First-principles data

Within r²SCANh, Au2CdSiS3Se (space group Cm) is found to have a calculated electronic band gap of 1.64 eV.